{"formula": "CdIn5Al2Sb8", "sg": "C2", "case": "close dopant pair", "xc": "r²SCAN", "remark": "doubtful", "pair interaction energy E_int (negative values indicate attraction) [eV]": 0.085}
{"formula": "B19 TiPd (100) surface", "sg": "Pmma", "case": "d_slab = 13.6 Å", "xc": "HSE06", "work function φ [eV]": 4.03}
{"formula": "Au6In", "sg": "P4/mmm", "case": "Mg dopant on an In site (Mg_In), 1 of 4 replaced", "xc": "PBEsol", "ΔE_sub [eV]": -1.18}
{"formula": "Cs2Ge3Te5 (010) surface", "sg": "C2/m", "case": "d_slab = 4.3 Å", "xc": "HSE06", "IP [eV]": 4.57}
{"formula": "ST12 Ge", "case": "substitutional Zn atom (Zn_Ge) (site 1 of 2), 1 of 48 replaced", "xc": "HSE06", "calculated width of the largest electronic gap close to E_F [eV]": 0.323, "calculated E_gap (HOMO-LUMO) [eV]": 0.135}
{"formula": "Si3Ge2Sn (010) surface", "sg": "Cm", "case": "hydrogen-terminated film, 8.0 Å thick", "xc": "PBEsol", "excess energy per unit surface area vs. the bulk and free H2 molecules [J/m^2]": 0.236}
{"formula": "MnRhPtAl (110) surface", "sg": "F-43m", "case": "d_slab = 6.4 Å", "xc": "PBEsol", "mean density of states in a window of roughly ±0.2 eV centred on E_F [states/eV per atom]": 0.649, "spin polarization near the Fermi level [%]": -4.03, "maximum local spin moment [Bohr magnetons]": 3.823}
{"formula": "CaMg4Ag2", "sg": "P4_2/mnm", "case": "neutral interstitial N atom (N_i), 28-atom supercell", "xc": "HSE03", "mean density of states in a window of roughly ±0.4 eV centred on E_F [states/eV per atom]": 0.341}
{"formula": "YScGa (100) surface", "sg": "P4/nmm", "case": "d_slab = 6.4 Å", "xc": "r²SCAN", "work function φ [eV]": 3.15}
{"formula": "Hf2Pt2AlSb (110) surface", "sg": "I-42d", "case": "d_slab = 4.4 Å", "xc": "PBEsol", "calculated band gap [eV]": 0.00}
{"formula": "Pb3SSe2", "sg": "P-3m1", "case": "(11-20) surface, 4.3 Å film", "xc": "optB86b-vdW", "electron affinity [eV]": 3.37}
{"formula": "Ca2BiSbO6", "sg": "R3", "case": "Pb substituting for Bi, 1 in 4", "xc": "DD-PBE0", "calculated width of the largest electronic gap close to E_F [eV]": 2.057, "calculated E_gap (HOMO-LUMO) [eV]": 1.443, "total spin magnetic moment of the cell [Bohr magnetons]": 1, "maximum local spin moment [Bohr magnetons]": 0.186}